Simulation summary

Formula  System  Method  Remark  Specific resistance added to the clean boundary's [fΩ m²]  Specific resistance [fΩ m²]  Mean electron reflection probability [%]  Landauer conductance per area [×10¹⁵ S/m²]
Zn at the Σ3 (112)[1-10] CTB in BCC Mo  solute in place of Mo, solute density per area 2.74 nm⁻²  r2SCAN + Landauer transport  this method missed its lab check on pure metals' clean boundaries; may not be converged  0.165  0.826  49.8  0.6026